Simulation summary

We ran GGA-PBEsol on neutral Cu in an interstitial position (Cu<sub>i</sub>) in Al<sub>4</sub>B<sub>2</sub>As<sub>3</sub>Sb<sub>3</sub> (space group No. 156) (supercell size: 36 atoms) and found that its largest host-atom relaxation distance is 0.841 Å.
We ran PET-OMat-S (machine-learned potential) on the (111) face of AuGa<sub>2</sub> (space group No. 225) (film thickness 7.2 Å) and found that its surface energy γ is 0.48 J m⁻².